Computed values

1. monoclinic ZrO₂ (space group P2₁/c), defect pair of a Si dopant on a Zr site and a La dopant on a Zr site, charge 0, spin 1/2, about C1 symmetry, nucleus: Si with 4 O at 1.63 to 1.69 Å, part of the defect, 3.07 Å from the atom with the most spin: HSE06 (remark: a lower, rearranged state exists) N↑ − N↓ in the atom's Voronoi cell -0.002 electrons, spin-up minus spin-down s occupation in the atom's PAW sphere -0.001 electrons, p contribution to the site's PAW-sphere spin magnetisation -0.002 electrons, d-orbital spin population in the atom's PAW sphere 0.001 electrons